{"formula": "gas-phase reaction AsH2(NEtMe) → AsH2(NHMe) + C2H4", "xc": "transition-state theory on r2SCAN-D4//PBE0-D3(BJ)", "remark": "not checked against measurements", "log10 of the high-pressure rate constant in s⁻¹ (200 °C)": -15.0, "log10 of the high-pressure rate constant in s⁻¹ (300 °C)": -10.0, "log10 of the high-pressure rate constant in s⁻¹ (400 °C)": -6.5}
{"formula": "the aqueous cleavage of the Y-O bond of Y(OH)F(H2O)-OY(OH)2(H2O) (a cluster model of Y2O3) by HF with H3O⁺", "case": "3 further explicit waters, etchant at 1 mol/L, its parts already together, a path on which the metal first binds the new group", "xc": "PBE0-D3(BJ)/SMD//B3LYP-D4", "remark": "this method missed its lab check; rough, as its top isn't a saddle; the metal has fewer neighbors than in many solids, so may react far more easily than its film; the metal may hold too few waters; ωB97M-V's barriers on metals are below measured ones; forms with a further bridge, which can be much lower, were left out", "Gibbs energy barrier at 25 °C (largest rise from the reactants or any minimum reached first) [kJ/mol]": 39.7, "log10 of the Eyring rate per bond in s⁻¹ (25 °C, 1 mol/L of preassociated etchant)": 5.8}